- (101) face of α-cristobalite SiO2 carrying 4.9 F per nm² and then 3.7 added HF per nm², recoil ejection of OSiF2(OH) from the surface, single 12.48 eV recoil event, entire OSiF2(OH) fragment knocked perpendicularly away from the surface, initially held by 1 O–Si bond with its O atom 2.60 Å lower than the highest atom, lateral cell area 1.63 nm², 0 K: r2SCAN molecular dynamics magnetization integrated over the atomic spheres of the OSiF2(OH) at 152.47 fs 0.19 μ_B, magnetization integrated over the atomic spheres of the OSiF2(OH) at 195.97 fs 0.19 μ_B, magnetization integrated over the atomic spheres of the OSiF2(OH) at 248.18 fs 0.59 μ_B